First-principles data

Within RPBE//rev-vdW-DF2, the reaction MoCp(CO)2(NO)* → MoCp(CO)(NO)* + CO* on Mo(321) precovered with 1.8 (Cp) per nm² (cell cross-section 1.67 nm^2) (remark: an adsorbed state may be short-lived) is found to have an intrinsic activation energy of the surface step, from the adsorbed reactant of 0.43 eV. the decomposition of surface-bound CHCCHCCCH to surface-bound CHCCCHCC and hydrogen adatom on Ru(10-11) was studied in r²SCAN+rVV10//rev-vdW-DF2 (remark: the same calculation in rev-vdW-DF2 missed its lab check), where its intrinsic activation energy of the surface step, from the adsorbed reactant equals 0.74 eV.